DFT results

r2SCAN+U gives Y4Ni3ZrO14 (Pmna) a magnetic moment per atom of 0.00 μ_B/atom.
r2SCAN+rVV10 gives AlGe4In7Li4Sb4 (#160) a ρ of 5.28 g cm⁻³ and an energy relative to competing phases of 19 meV/atom.